At the r2SCAN level, Co2SeCl2 (I-4m2) shows an energy of formation of -0.69 eV/atom.
According to r2SCAN, YRe2B2 (Fddd) (no spin) has an energy of formation of -0.32 eV/atom.
According to r2SCAN+rVV10, ThCr2Si2-type BaRu2As2 (I4/mmm) has an energy of formation of -0.81 eV/atom.
At the r2SCAN level, Ag3Zr2F14 (C2/m) shows an energy of formation of -2.73 eV/atom.
According to HSE06, Li2MgSi (F-43m) has an energy of formation of -0.27 eV/atom.
According to PBE, Cs3SbSe4 (I-43m) (spin polarization neglected) has an energy of formation of -0.88 eV/atom.
According to r2SCAN, Ta2AlC MAX phase has an energy of formation of -0.59 eV/atom.
At the r2SCAN level, Ra5Bi2O9Cl2 (R-3m) shows an energy of formation of -2.19 eV/atom.
At the r2SCAN level, Sr2ThTiO6 (P21/c) shows an energy of formation of -3.48 eV/atom.
According to r2SCAN, La2Hf4O11 (Cm) has an energy of formation of -3.80 eV/atom.
At the r2SCAN level, Sr2GdRuO6 (I4/m) shows an energy of formation of -2.67 eV/atom.
According to r2SCAN+rVV10, zircon-type ZrSiO4 has an energy of formation of -3.48 eV/atom. In experiments on it, the formation enthalpy is -2033.4 kJ/mol (zircon, 298 K).
According to r2SCAN, ZrTi2AlSi (I4/mmm) has an energy of formation of -0.67 eV/atom.
At the r2SCAN+rVV10 level, C2H4O2SeS (Pc) shows an energy of formation of -0.32 eV/atom.
According to r2SCAN, PdSnSb (F-43m) has an energy of formation of -0.27 eV/atom.
At the r2SCAN+U level, LaCrSbO6 (P2/c) shows an energy of formation of -2.48 eV/atom.